DFT results

crystal  symmetry  functional  bulk modulus B [GPa]
Y(CN₂)F  P2₁/m  r2SCAN  94
SrRu₄As₁₂ (strontium ruthenium arsenide)  Im-3  r2SCAN  132
ZnMoTeO₆  P2₁2₁2  r2SCAN+rVV10  71
La-Ag-Al compound LaAg₂Al₂  P4/nmm  r2SCAN  83
CuNi₂IrO₆ (copper nickel iridium oxide)  R3  r2SCAN+U  185
C₄H₁₁BBrF₄N  P2₁/m  r2SCAN+rVV10  17
C₂₆H₂₀B₂Cl₂N₄O₄  P-1  r2SCAN+rVV10  14
Al₃Si₂O₇(OH)₃  P-1  r2SCAN  138
CaCrRhP₂ (calcium chromium rhodium phosphide)  I-4m2  r2SCAN  111
Y₂Cu₂Te (yttrium copper telluride)  P-6m2  r2SCAN  75
Nb2Ni7  C2/m  r2SCAN  236
Nb-Pt-Cu-Zn compound NbPtCuZn  F-43m  r2SCAN  194
TiV₂C (titanium vanadium carbide)  Cmcm  r2SCAN  226
KNaNdTaO5  P4/nmm  r2SCAN  84
C15H19NO  P-1  r2SCAN+rVV10  11
sodium hexafluorobismuthate (NaBiF₆)  R-3  r2SCAN  11
Zr₃NiIr₂InGa₂  Amm2  r2SCAN  161
NbNi9Cu2  P4/mmm  r2SCAN  212
SrLaAu2  Amm2  r2SCAN  55
Ag₃CuSe₂ (silver copper selenide)  I4₁32  r2SCAN  49
Ba₃BiSb₂O₉  P-3m1  r2SCAN  130
K4SiO4  P21/c  r2SCAN  39
Y-Pt-Zn-Al compound YPt₂ZnAl  I-4m2  r2SCAN  133
Lu₃Y₁₃O₂₄ (lutetium yttrium oxide)  P1  r2SCAN  151
Co-Ni-Al compound Co₄NiAl₅  P4/mmm  r2SCAN  179
ordered Zr₀.₅Ti₀.₅Si  P2₁/m  r2SCAN  149
Cs₃Tl₂Br₇ (cesium thallium bromide)  I4/mmm  r2SCAN+rVV10  20
Mo2RhIr  Pmm2  r2SCAN  309
Sc₆BiAs₂P₃  C2/m  r2SCAN  91
Pt₂B (platinum boride)  Fddd  r2SCAN  245
Y-Pt-Cu-Al compound YPt₂CuAl  I-4m2  r2SCAN  137
Mg-Zn-In-Ga compound Mg₂ZnInGa  P2₁/m  r2SCAN  52